Crystal  Space group  Case  Theory  Remark  Result
H–Si(100)(2×1) with one Si–H bond per dimer atom  -  O atom (in CH3O2; bonded to H and C) of reacted HCOOH (turned into CH3O2 (with H from the slab, on Si)), areal coverage of 0.85 per square nanometer  r²SCAN on r²SCAN+rVV10 geometries  other products may be lower  Bader charge of O (ground state) -1.22 e; Bader charge of O (with the core hole, counting its charge) -0.76 e; adsorbate's gain of Bader electrons with the core hole (which overstates the charge transfer) 0.16
bare CoSi2(111), ending in a Si-Co-Si trilayer  -  O atom (bonded to C, and to Si of the surface; one of 2 alike) of intact adsorbed CO2, coverage 0.91 per nm²  r²SCAN on r²SCAN+rVV10 geometries  -  Bader charge of O (ground state) -1.32 e; Bader charge of O (with the core hole, counting its charge) -0.82 e; adsorbate's gain of Bader electrons with the core hole (which overstates the charge transfer) 0.65
amorphous SiO2 with 4.1 OH per nm²  -  surface O atom (bonded to Si, and to Hf of the adsorbate; accepting an H bond from O; 0.1 Å below the adsorbate-free surface's top heavy atom) beside reacted Hf(NEt2)4 (turned into C16H41HfN4 (with H from the slab, on O)), coverage 0.34 per nm²  r²SCAN on r²SCAN+rVV10 geometries  one small patch, and a learned potential made the glass; the surface is metastable, as it has a lower form; other products may be lower  Bader charge of O (ground state) -1.51 e; Bader charge of O (with the core hole, counting its charge) -0.86 e
clean m-ZrO2(-111)  -  surface O atom (bonded to 3 Zr, and to Hf of the adsorbate; 0.3 Å below the adsorbate-free surface's top heavy atom) beside the adsorbed product of the step HfCl3* → HfCl2* + Cl* (earlier: HfCl4 dissociates at its bond to Cl), areal coverage of 0.75 per square nanometer  r²SCAN on r²SCAN+rVV10 geometries  the product may have lower forms  Bader charge of O (ground state) -1.32 e; Bader charge of O (with the core hole, counting its charge) -0.82 e
sapphire (aluminum oxide)  -  C_Al–C_Al, charge +2, atom: O with 1 C at 1.27 Å and 2 Al at 1.96 to 2.21 Å, 1.3 Å from the defect  DFT-r2SCAN  -  Bader charge of O (ground state) -1.34 e; change in the Bader charge of O (from the perfect crystal) 0.33 e
bixbyite indium(III) oxide  Ia-3, no. 206  Si_In–O_i, -1 charge state, on the indium site with 6 oxygen neighbors between 2.13 and 2.23 Å  DFT-r2SCAN  -  Bader charge of O (one atom 3.1 Å from the defect's centre) -1.28 e; Bader charge of O (one atom 3.2 Å from the defect's centre) -1.28 e; Bader charge of O (mean over 2 atoms 3.5 Å from the defect's centre) -1.28 e; Bader charge of In (one atom 3.5 Å from the defect's centre) 1.94 e; Bader charge of O (one atom 3.8 Å from the defect's centre) -1.27 e; Bader charge of O (one atom 4.0 Å from the defect's centre) -1.25 e
β-Ga2O3  C2/m  Ti on Ga's site, charge +1, on the Ga site with 6 O at 1.94 to 2.08 Å  DFT-r2SCAN  -  Bader charge of O (mean over 3 atoms 1.9 Å from the defect's centre) -1.24 e; Bader charge of O (one atom 2.0 Å from the defect's centre) -1.30 e; Bader charge of O (mean over 2 atoms 2.1 Å from the defect's centre) -1.31 e; Bader charge of Ga (mean over 2 atoms 3.1 Å from the defect's centre) 2.00 e; Bader charge of Ga (mean over 2 atoms 3.2 Å from the defect's centre) 2.00 e; Bader charge of Ga (mean over 3 atoms 3.3 Å from the defect's centre) 1.92 e
amorphous Si3N4 with 4.3 NH2 and 4.3 NH per nm²  -  O atom (in a molecule with no bond to the surface; bonded to C; accepting an H bond from N) of intact adsorbed HCOOH, coverage 0.86 per nm²  r²SCAN on r²SCAN+rVV10 geometries  one small patch, and a learned potential made the glass; the surface is metastable, as it has a lower form; less sure, as electrons probably drifted into a level that the hole pulls down  Bader charge of O (with the core hole, counting its charge) -0.68 e; adsorbate's gain of Bader electrons with the core hole (which overstates the charge transfer) 0.18
rhombohedral perovskite LAO  -  Sn_Al, charge state +1  DFT-r2SCAN  -  Bader charge of O (mean over 6 atoms 2.0 Å from the defect's centre) -1.46 e; Bader charge of La (mean over 8 atoms 3.4 Å from the defect's centre) 2.15 e; Bader charge of Al (one atom 3.8 Å from the defect's centre) 2.52 e; Bader charge of Al (one atom 5.4 Å from the defect's centre) 2.52 e
bare non-crystalline InGaZnO4  -  surface O atom (bonded to 2 Ga, and to Ti of the adsorbate; 0.2 Å below the adsorbate-free surface's top heavy atom) beside intact adsorbed Ti(NMe2)4, areal coverage of 0.86 per square nanometer  r²SCAN on r²SCAN+rVV10 geometries  one small patch, and a learned potential made the glass; at best metastable, as a reacted form is lower  Bader charge of O (ground state) -1.27 e; Bader charge of O (with the core hole, counting its charge) -0.79 e
Ir(111)-(2×2) with 0.25 ML of O in fcc sites  -  O atom (bonded to C and Si, and to Ir of the surface) of intact adsorbed SiMe3(OMe), areal coverage of 0.98 per square nanometer  r²SCAN on r²SCAN+rVV10 geometries  a bond of the surface opens  Bader charge of O (ground state) -1.33 e; Bader charge of O (with the core hole, counting its charge) -0.81 e; adsorbate's gain of Bader electrons with the core hole (which overstates the charge transfer) 0.32
clean m-HfO2(001)  -  surface O atom (bonded to H and Hf; 0.5 Å above the adsorbate-free surface's top heavy atom) beside reacted EtOH (split into C2H5O (on Hf) and H (on O)), areal coverage of 0.95 per square nanometer  r²SCAN on r²SCAN+rVV10 geometries  the surface is metastable, as it has a lower form; other products may be lower  Bader charge of O (ground state) -1.32 e; Bader charge of O (with the core hole, counting its charge) -0.79 e
hydroxylated h-La2O3(0001) with 10.0 OH nm⁻²  -  surface O atom (bonded to H and 3 La; 0.3 Å below the surface's top heavy atom; one of 10 alike)  r²SCAN on r²SCAN+rVV10 geometries  one of several forms of this termination; the surface is metastable, as it has a lower form  Bader charge of O (ground state) -1.38 e; range of the initial-state O 1s shifts over the like atoms (highest less lowest) 0.62 eV
hafnon (hafnium silicate)  -  Si_Hf, charge 0, atom: O with 1 Si at 1.59 Å and 1 Hf at 1.99 Å, 3.0 Å from the defect  DFT-r2SCAN  -  Bader charge of O (ground state) -1.47 e; change in the Bader charge of O (from the perfect crystal) 0.01 e
O-precovered Ru(0001) (0.25 ML, hcp sites, 2×2)  -  O atom (bonded to Mo, and to Ru of the surface) of intact adsorbed MoOCl4, areal coverage of 0.99 per square nanometer  r²SCAN on r²SCAN+rVV10 geometries  at best metastable, as a reacted form is lower  Bader charge of O (ground state) -0.85 e; Bader charge of O (with the core hole, counting its charge) -0.63 e; adsorbate's gain of Bader electrons with the core hole (which overstates the charge transfer) 0.85
pristine MgO(100)  -  O atom (bonded to H and C, and to Mg of the surface; donating an H bond to O) of intact adsorbed acetylacetone (enol), areal coverage of 0.71 per square nanometer  r²SCAN on r²SCAN+rVV10 geometries  at best metastable, as a reacted form is lower  Bader charge of O (ground state) -1.27 e